amorphous HfO2 with 6.7×10¹⁴ OH/cm², reaction O-H* + HfCpCl3 → O-HfCl3* + CpH (HfCpCl3 = trichloro(cyclopentadienyl)hafnium) at a full inhibitor layer of aniline (bound by aniline + OH* → C6H6N* + H2O; 4.2 per nm²), less one molecule per cell,, surface cell area 1.19 nm², p = 10 Pa by transition-state theory on rev-vdW-DF2//r2SCAN+rVV10 (remark: not checked against measurements; one patch of a glass that a learned potential made; with estimated vibrations) -> decadic logarithm of the rate coefficient in s⁻¹ for reaction out of the adsorbed state at 250 °C -1.5